Within LDA, Mg3BN3 (P4/mmm, No. 123) is found to have a formation energy of -1.0 eV/atom.
Ga2AlN2P (Imm2, No. 44) was studied in PET-MAD-S 1.6 (machine-learned potential), where its formation energy equals -0.6 eV/atom.
Within PBEsol, Sc2AgZn (P4/mmm) is found to have a formation energy of -0.3 eV/atom.
Within WC, Zr3IrCuNiAl3 (P-6, No. 174) is found to have a formation energy of -0.7 eV/atom.